Calculated properties

Calculations on Ba2YVO6 [Fm-3m] with DFT-HSE06 yield a calculated Eg^dir of 2.89 eV.

Calculations on Mg2SnN [Pbcm] with DFT-r2SCAN yield a mass density of 4.43 g/cm³, an energy relative to competing phases of 57 meV per atom, an atomisation energy per atom of 3.44 eV per atom and an electronic density of states at the Fermi level N(EF) of 0.20 per eV per atom.